Simulation summary

## tetragonal (P42/nmc) Hf0.5Zr0.5O2 with Sc on 6.25% of the cation sites and compensating vacancies on 1.56% of the O sites, clamped to the polar phase's (111) plane at -3% biaxial strain, in its own lowest orientation, one quasi-random Hf15Zr15Sc2O63 cell
r2SCAN+rVV10 results
remark: the tetragonal cell is distorted, and is tetragonal only on average
mean net Bader charge of Sc: 2.12 e
mean net Bader charge of Hf: 2.72 e
mean net Bader charge of Zr: 2.68 e
mean net Bader charge of O: -1.35 e